[r²SCAN] O vacancy with 2 added Cl near the a-SiO2/a-InGaZnO4 interface (model 2), d_int = 1.2 Å (in a-InGaZnO4, from interface #1) (remark: one site in one model; includes a wider rearrangement of the stack; not checked against measurements): binding energy (positive if bound) relative to 2 free Cl atoms (charge +1 before and after) = 4.57 eV, binding energy (positive if bound) relative to 2 free Cl atoms (charge 0 before and after) = 6.04 eV